Computed values

- NiCu (space group Pmmn, No. 59), +0.75% equibiaxial strain in (001): PW91 N(E) within ~0.2 eV of EF 0.958 states/eV per atom, average vF 2.324 10⁵ m/s
- In2F (space group P-3m1): PBE N(E) within ~0.2 eV of EF 0.290 states/eV per atom, average vF 9.889 10⁵ m/s
- In3Ga (space group Cmmm), at 1 GPa: PBE N(E) within ~0.2 eV of EF 0.455 states/eV per atom
- NbWAlC (space group P6̄m2, No. 187), P = 8 GPa: PBEsol N(E) within ~0.2 eV of EF 0.359 states/eV per atom
- Bi₂RuFeO₆ (space group R3, No. 146): LDA (remark: not the ground state) N(E) within ~0.2 eV of EF 0.699 states/eV per atom, near-EF spin polarization 28.43 %, maximum local spin moment 3.645 μB
- SnSi₂ (space group P3̄m1, No. 164), lattice parameters set to GeSi₂ values: PBE N(E) within ~0.2 eV of EF 0.122 states/eV per atom
- PdPtGeSi (space group Pm): rVV10 N(E) within ~0.2 eV of EF 0.255 states/eV per atom
- Ta₂WN₃ (space group R32, No. 155): LDA N(E) within ~0.2 eV of EF 0.343 states/eV per atom, G_VRH 229.3 GPa, Young's modulus (Voigt–Reuss–Hill average) 576.6 GPa, C11 694.6 GPa, C12 224.9 GPa, C13 223.7 GPa
- MoW2 (space group I4/mmm), on the lattice of NbW2: PBE+SOC N(E) within ~0.2 eV of EF 0.507 states/eV per atom, average vF 6.816 10⁵ m/s
- ordered Hf₀.₂₅Ti₀.₇₅Si₀.₅Ge₀.₅ (space group Pm, No. 6), P = 3 GPa: PBEsol N(E) within ~0.2 eV of EF 0.276 states/eV per atom
- WPtSe₄ (space group P3m1, No. 156): rVV10 N(E) within ~0.2 eV of EF 0.217 states/eV per atom
- SnZrSe₂Te₂, freestanding sheet: BLYP N(E) within ~0.2 eV of EF 0.341 states/eV per atom
- Fe₆CoPt (space group P4/mmm, No. 123): r2SCAN N(E) within ~0.2 eV of EF 0.374 states/eV per atom, near-EF spin polarization -32.00 %, maximum local spin moment 3.095 μB
- BaZrAl₈ (space group C2/m, No. 12), +2.4% [010] uniaxial strain: PBEsol N(E) within ~0.2 eV of EF 0.401 states/eV per atom, tension-positive uniaxial stress 1.392 GPa
- NbMo₂ (space group P3̄m1, No. 164), lattice parameters set to WMo₂ values: PBEsol N(E) within ~0.2 eV of EF 0.509 states/eV per atom, average vF 8.376 10⁵ m/s
- Ru2HgSi (space group P4/mmm), -2.4% uniaxial strain along [110]: PBEsol N(E) within ~0.2 eV of EF 1.080 states/eV per atom, average vF 3.160 10⁵ m/s, energy relative to the unstrained structure 5.704 meV/atom, tension-positive uniaxial stress -5.082 GPa
- B33 ZrNi (space group Cmcm), at 5 GPa: PW91 N(E) within ~0.2 eV of EF 0.699 states/eV per atom, average vF 3.179 10⁵ m/s
- FeRhPtAl (space group Pmmm, No. 47), +3% strain along [010], no Poisson relaxation: PBEsol N(E) within ~0.2 eV of EF 0.823 states/eV per atom, average vF 2.765 10⁵ m/s, near-EF spin polarization -75.21 %, maximum local spin moment 3.030 μB, tension-positive uniaxial stress 8.444 GPa
- Al (space group Fm-3m): PBE N(E) within ~0.2 eV of EF 0.385 states/eV per atom, average vF 14.88 10⁵ m/s
- Ta₂Ir₃Pt₃B₂ (space group P4mm, No. 99): r2SCAN N(E) within ~0.2 eV of EF 0.319 states/eV per atom
- W2As3 (space group C2/m), -0.8% uniaxial strain along [100]: r²SCAN+rVV10 N(E) within ~0.2 eV of EF 0.339 states/eV per atom
- A15 Nb₃Ga: PBE N(E) within ~0.2 eV of EF 1.422 states/eV per atom
- ScIn3B3 (space group R3m), +3% biaxial strain in the (0001) plane: PBE N(E) within ~0.2 eV of EF 0.385 states/eV per atom
- hcp La (space group P6₃/mmc, No. 194), (0001) in-plane biaxial strain of +1.6%, no out-of-plane cell relaxation: PBEsol+SOC N(E) within ~0.2 eV of EF 2.051 states/eV per atom